Simulation summary

tetragonal LaScO2S (space group P4mm, #99), conduction electrons by HSE06 with spin–orbit coupling => S (900 K, doping 1e+18 cm⁻³) -707 μV K⁻¹, S (900 K, doping 1e+19 cm⁻³) -510 μV K⁻¹, S (900 K, doping 1e+20 cm⁻³) -317 μV K⁻¹, S (900 K, doping 1e+21 cm⁻³) -162 μV K⁻¹
WAlB MAB phase, conduction electrons by HSE06 with spin–orbit coupling => S (900 K, doping 1e+18 cm⁻³) -26 μV K⁻¹, S (900 K, doping 1e+19 cm⁻³) -26 μV K⁻¹, S (900 K, doping 1e+20 cm⁻³) -26 μV K⁻¹, S (900 K, doping 1e+21 cm⁻³) -29 μV K⁻¹
Cu2O (space group Cmcm), holes by r2SCAN with spin–orbit coupling (remark: The undoped crystal's own electrons and holes change the coefficient by 10 μV/K or more up to 10¹⁸ per cm³ at 600 K and up to 10¹⁹ at 900 K, and the second set's often at heavier doping and lower temperature too. Those values, of which some even have their sign reversed, hang on the gap, and on giving electrons and holes the same relaxation time. r2SCAN usually makes a gap too narrow. HSE06 gives these bands a gap of 1.89 eV) => S (900 K, doping 1e+18 cm⁻³) -28 μV K⁻¹, S (900 K, doping 1e+19 cm⁻³) 305 μV K⁻¹, S (900 K, doping 1e+20 cm⁻³) 421 μV K⁻¹, S (900 K, doping 1e+21 cm⁻³) 234 μV K⁻¹
CoAuS2 (space group P63/mmc), electrons by HSE06 with spin–orbit coupling => S (900 K, doping 1e+18 cm⁻³) -750 μV K⁻¹, S (900 K, doping 1e+19 cm⁻³) -574 μV K⁻¹, S (900 K, doping 1e+20 cm⁻³) -377 μV K⁻¹, S (900 K, doping 1e+21 cm⁻³) -186 μV K⁻¹
orthorhombic Sr2GeSe4 (space group Ama2, #40), p-type carriers by r2SCAN with spin–orbit coupling => S (900 K, doping 1e+18 cm⁻³) 748 μV K⁻¹, S (900 K, doping 1e+19 cm⁻³) 550 μV K⁻¹, S (900 K, doping 1e+20 cm⁻³) 352 μV K⁻¹, S (900 K, doping 1e+21 cm⁻³) 160 μV K⁻¹
hexagonal WSeS (space group P-6m2, #187), p-type carriers by HSE06 with spin–orbit coupling => S (900 K, doping 1e+18 cm⁻³) 495 μV K⁻¹, S (900 K, doping 1e+19 cm⁻³) 398 μV K⁻¹, S (900 K, doping 1e+20 cm⁻³) 210 μV K⁻¹, S (900 K, doping 1e+21 cm⁻³) 75 μV K⁻¹
monoclinic AuPO4 (space group C2/c, #15), conduction electrons by HSE06 with spin–orbit coupling => S (900 K, doping 1e+18 cm⁻³) -807 μV K⁻¹, S (900 K, doping 1e+19 cm⁻³) -608 μV K⁻¹, S (900 K, doping 1e+20 cm⁻³) -410 μV K⁻¹, S (900 K, doping 1e+21 cm⁻³) -214 μV K⁻¹
tetragonal Cu2GaBSe4 (space group I-4, #82), p-type carriers by HSE06 with spin–orbit coupling => S (900 K, doping 1e+18 cm⁻³) 695 μV K⁻¹, S (900 K, doping 1e+19 cm⁻³) 498 μV K⁻¹, S (900 K, doping 1e+20 cm⁻³) 306 μV K⁻¹, S (900 K, doping 1e+21 cm⁻³) 147 μV K⁻¹
cubic Sr(NO3)2 (space group Pa-3, #205), p-type carriers by r2SCAN with spin–orbit coupling (remark: The holes are so heavy that they may hop rather than move in bands, which the calculation assumes) => S (900 K, doping 1e+18 cm⁻³) 876 μV K⁻¹, S (900 K, doping 1e+19 cm⁻³) 678 μV K⁻¹, S (900 K, doping 1e+20 cm⁻³) 479 μV K⁻¹, S (900 K, doping 1e+21 cm⁻³) 281 μV K⁻¹
ScV3O9 (space group C2/c), electrons by HSE06 with spin–orbit coupling => S (900 K, doping 1e+18 cm⁻³) -730 μV K⁻¹, S (900 K, doping 1e+19 cm⁻³) -532 μV K⁻¹, S (900 K, doping 1e+20 cm⁻³) -335 μV K⁻¹, S (900 K, doping 1e+21 cm⁻³) -153 μV K⁻¹
delafossite CuRhO2 (space group R-3m, #166), conduction electrons by HSE06 with spin–orbit coupling => S (900 K, doping 1e+18 cm⁻³) -732 μV K⁻¹, S (900 K, doping 1e+19 cm⁻³) -534 μV K⁻¹, S (900 K, doping 1e+20 cm⁻³) -337 μV K⁻¹, S (900 K, doping 1e+21 cm⁻³) -156 μV K⁻¹
orthorhombic La3SbS6 (space group Cmc2_1, #36), conduction electrons by HSE06 with spin–orbit coupling => S (900 K, doping 1e+18 cm⁻³) -702 μV K⁻¹, S (900 K, doping 1e+19 cm⁻³) -504 μV K⁻¹, S (900 K, doping 1e+20 cm⁻³) -306 μV K⁻¹, S (900 K, doping 1e+21 cm⁻³) -116 μV K⁻¹
cubic HoAl3 (space group Pm-3m, #221), p-type carriers by HSE06 => S (900 K, doping 1e+18 cm⁻³) -1 μV K⁻¹, S (900 K, doping 1e+19 cm⁻³) -1 μV K⁻¹, S (900 K, doping 1e+20 cm⁻³) -1 μV K⁻¹, S (900 K, doping 1e+21 cm⁻³) -1 μV K⁻¹
monoclinic BaAlNbO5 (space group C2/c, #15), p-type carriers by HSE06 with spin–orbit coupling => S (900 K, doping 1e+18 cm⁻³) 820 μV K⁻¹, S (900 K, doping 1e+19 cm⁻³) 622 μV K⁻¹, S (900 K, doping 1e+20 cm⁻³) 424 μV K⁻¹, S (900 K, doping 1e+21 cm⁻³) 227 μV K⁻¹
SrBi2Nb2O9 (space group Cmc21), electrons by HSE06 with spin–orbit coupling => S (900 K, doping 1e+18 cm⁻³) -670 μV K⁻¹, S (900 K, doping 1e+19 cm⁻³) -472 μV K⁻¹, S (900 K, doping 1e+20 cm⁻³) -275 μV K⁻¹, S (900 K, doping 1e+21 cm⁻³) -98 μV K⁻¹
double perovskite NaCa2IO6, conduction electrons by HSE06 with spin–orbit coupling => S (900 K, doping 1e+18 cm⁻³) -587 μV K⁻¹, S (900 K, doping 1e+19 cm⁻³) -390 μV K⁻¹, S (900 K, doping 1e+20 cm⁻³) -202 μV K⁻¹, S (900 K, doping 1e+21 cm⁻³) -64 μV K⁻¹
In3GaN4 (space group Cm), holes by HSE06 with spin–orbit coupling => S (900 K, doping 1e+18 cm⁻³) 691 μV K⁻¹, S (900 K, doping 1e+19 cm⁻³) 556 μV K⁻¹, S (900 K, doping 1e+20 cm⁻³) 362 μV K⁻¹, S (900 K, doping 1e+21 cm⁻³) 184 μV K⁻¹
tetragonal BaAgTeF (space group P4/nmm, #129), p-type carriers by HSE06 with spin–orbit coupling => S (900 K, doping 1e+18 cm⁻³) 603 μV K⁻¹, S (900 K, doping 1e+19 cm⁻³) 405 μV K⁻¹, S (900 K, doping 1e+20 cm⁻³) 213 μV K⁻¹, S (900 K, doping 1e+21 cm⁻³) 83 μV K⁻¹
arsenopyrite-type RuSbTe, conduction electrons by r2SCAN with spin–orbit coupling (remark: The undoped crystal's own electrons and holes change the coefficient by 10 μV/K or more up to 10¹⁸ per cm³ at 600 K and up to 10¹⁹ at 900 K, and the second set's often at heavier doping and lower temperature too. Those values, of which some even have their sign reversed, hang on the gap, and on giving electrons and holes the same relaxation time. r2SCAN usually makes a gap too narrow. HSE06 gives these bands a gap of 1.05 eV) => S (900 K, doping 1e+18 cm⁻³) 50 μV K⁻¹, S (900 K, doping 1e+19 cm⁻³) -276 μV K⁻¹, S (900 K, doping 1e+20 cm⁻³) -398 μV K⁻¹, S (900 K, doping 1e+21 cm⁻³) -212 μV K⁻¹
monoclinic SrGe3S4 (space group Pm, #6), p-type carriers by HSE06 with spin–orbit coupling => S (900 K, doping 1e+18 cm⁻³) 645 μV K⁻¹, S (900 K, doping 1e+19 cm⁻³) 455 μV K⁻¹, S (900 K, doping 1e+20 cm⁻³) 260 μV K⁻¹, S (900 K, doping 1e+21 cm⁻³) 92 μV K⁻¹
monoclinic Sc2(SeO3)2(SeO4) (space group P2_1/c, #14), conduction electrons by r2SCAN with spin–orbit coupling (remark: The electrons are so heavy that they may hop rather than move in bands, which the calculation assumes) => S (900 K, doping 1e+18 cm⁻³) -777 μV K⁻¹, S (900 K, doping 1e+19 cm⁻³) -578 μV K⁻¹, S (900 K, doping 1e+20 cm⁻³) -380 μV K⁻¹, S (900 K, doping 1e+21 cm⁻³) -178 μV K⁻¹
monoclinic C2H2N8O3Pb (space group C2/c, #15), conduction electrons by r2SCAN with spin–orbit coupling => S (900 K, doping 1e+18 cm⁻³) -758 μV K⁻¹, S (900 K, doping 1e+19 cm⁻³) -559 μV K⁻¹, S (900 K, doping 1e+20 cm⁻³) -361 μV K⁻¹, S (900 K, doping 1e+21 cm⁻³) -164 μV K⁻¹
Rb2KHoF6 (space group Fm-3m), holes by HSE06 (remark: The holes are so heavy that they may hop rather than move in bands, which the calculation assumes) => S (900 K, doping 1e+18 cm⁻³) 952 μV K⁻¹, S (900 K, doping 1e+19 cm⁻³) 753 μV K⁻¹, S (900 K, doping 1e+20 cm⁻³) 555 μV K⁻¹, S (900 K, doping 1e+21 cm⁻³) 356 μV K⁻¹
X1-Y2SiO5, p-type carriers by r2SCAN with spin–orbit coupling => S (900 K, doping 1e+18 cm⁻³) 786 μV K⁻¹, S (900 K, doping 1e+19 cm⁻³) 588 μV K⁻¹, S (900 K, doping 1e+20 cm⁻³) 390 μV K⁻¹, S (900 K, doping 1e+21 cm⁻³) 190 μV K⁻¹